(0 1 0) LaNiGa2 surface (Cmcm) by RPBE -> adsorption energy of whole NH3 in RPBE -0.56 eV
as-grown diamond (C) with 10^18.4 cm⁻³ B doping (growth temperature 1700 °C) by VASP (PBEsol) (remark: an upper limit) -> log10 of the compensating charge per cm³ 12
ThNi (Pnma) by r2SCAN+rVV10 -> formation energy -0.4 eV per atom
NaLi4H5 (R-3m) by r2SCAN -> binding energy of a hydrogen-like donor 67.54 meV, orbital radius of a hydrogen-like donor 8.1 Å, static permittivity that screens a point charge 12.6